HSE06 predicts that V_O–Cl complex near the a-SiO2/a-InGaZnO4 interface (1.2 Å into the amorphous InGaZnO4 from interface 2) (remark: one site in one model; includes a wider rearrangement of the stack; a lower structure may be missing; not checked against measurements) has a passivation reaction energy (negative if exothermic) exchanging atoms with Cl2 molecules (Fermi level at mid-gap of amorphous InGaZnO4) of -1.47 eV and a passivation reaction energy (negative if exothermic) from HCl, releasing 1/2 H2 (Fermi level at mid-gap of amorphous InGaZnO4) of -0.49 eV. HISS predicts that an O vacancy with added Cl near the interface of amorphous HfO2 on amorphous In2O3 (0.0 Å into the amorphous HfO2 from interface 1) (remark: one site in one model; a lower structure may be missing; not checked against measurements) has a passivation reaction energy (negative if exothermic) exchanging atoms with Cl2 molecules (Fermi level at mid-gap of amorphous In2O3) of 0.16 eV and a passivation reaction energy (negative if exothermic) from HCl, releasing 1/2 H2 (Fermi level at mid-gap of amorphous In2O3) of 1.18 eV. r2SCAN gives V_O–Cl complex near the a-Al2O3/a-InGaZnO4 interface (1.2 Å into the amorphous Al2O3 from interface 1) (remark: one site in one model; includes a wider rearrangement of the stack; a lower structure may be missing; not checked against measurements) a passivation reaction energy (negative if exothermic) exchanging atoms with Cl2 molecules (Fermi level at mid-gap of amorphous InGaZnO4) of -0.29 eV and a passivation reaction energy (negative if exothermic) from HCl, releasing 1/2 H2 (Fermi level at mid-gap of amorphous InGaZnO4) of 0.67 eV. HISS gives an O vacancy with added Cl near the interface of orthorhombic Hf0.5Zr0.5O2(100) on amorphous SiO2 (0.7 Å into the orthorhombic Hf0.5Zr0.5O2 from interface 1) (remark: one site in one model; not checked against measurements) a passivation reaction energy (negative if exothermic) exchanging atoms with Cl2 molecules (Fermi level at mid-gap of orthorhombic Hf0.5Zr0.5O2) of -0.17 eV and a passivation reaction energy (negative if exothermic) from HCl, releasing 1/2 H2 (Fermi level at mid-gap of orthorhombic Hf0.5Zr0.5O2) of 0.85 eV.